| formula | space group | case | functional | remark | result |
|---|---|---|---|---|---|
| monoclinic HfO2 | P21/c | Ba on Hf's site next to S on O's site, charge +1, spin 1/2, on the O site with 3 Hf at a mean 2.08 Å, about C1 symmetry, nucleus: O with 4 Hf at 2.12 to 2.29 Å and 1 O at 2.44 Å, 2.78 Å from the atom with the most spin | HSE06 | this charge is never the stable one | isotropic ¹⁷O HFCC -4.02 MHz; electron–nuclear dipolar coupling constant T for ¹⁷O (A∥ = A_iso + 2T) -2.19 MHz; ¹⁷O quadrupole coupling constant -1.25 MHz; EFG asymmetry parameter η 0.53; Voronoi atomic spin population ρ 0.013 electrons; s-orbital spin population in the atom's PAW sphere 0.001 electrons |
| sapphire (Al2O3) | - | substitutional lanthanum impurity at the aluminum site paired with a substitutional gallium impurity at the aluminum site, charge -1, spin 1/2, about C1 symmetry, nucleus: O with 3 Al at 1.81 to 1.92 Å and 1 Ga at 1.98 Å, 1.98 Å from the atom with the most spin | HSE06 | this charge is never the stable one | isotropic ¹⁷O HFCC -164 MHz; electron–nuclear dipolar coupling constant T for ¹⁷O (A∥ = A_iso + 2T) -17.3 MHz; ¹⁷O quadrupole coupling constant 1.94 MHz; EFG asymmetry parameter η 0.79; Voronoi atomic spin population ρ 0.113 electrons; s-orbital spin population in the atom's PAW sphere 0.018 electrons |
| β-Ga2O3 | C2/m | substitutional rhenium impurity at the gallium site, charge +3, spin 1/2, on the Ga site with 6 O at a mean 2.00 Å, about Cs symmetry, nucleus: O with 3 Ga at 1.94 to 2.15 Å and 1 Re at 2.02 Å, 2.02 Å from the atom with the most spin, mean of 2 alike | HSE06 | - | isotropic ¹⁷O HFCC -1.29 MHz; electron–nuclear dipolar coupling constant T for ¹⁷O (A∥ = A_iso + 2T) -6.05 MHz; ¹⁷O quadrupole coupling constant -2.60 MHz; EFG asymmetry parameter η 0.60; Voronoi atomic spin population ρ 0.041 electrons; net p-electron spin within the atom's projector augmented-wave sphere 0.018 electrons |
| HfZrO4 | Pc | substitutional tantalum impurity at the hafnium site paired with a substitutional scandium impurity at the hafnium site, polar orthorhombic phase, Hf and Zr in alternate (001) planes, charge -1, spin 1/2, about C1 symmetry, nucleus: O with 2 Zr at 2.13 to 2.20 Å, 1 Sc at 2.15 Å and 1 Ta at 2.20 Å, 2.2 Å from the atom with the most spin | PBEsol on HSE06 geometries | - | isotropic ¹⁷O HFCC 1.28 MHz; electron–nuclear dipolar coupling constant T for ¹⁷O (A∥ = A_iso + 2T) -3.21 MHz; ¹⁷O quadrupole coupling constant 0.98 MHz; Voronoi atomic spin population ρ 0.036 electrons |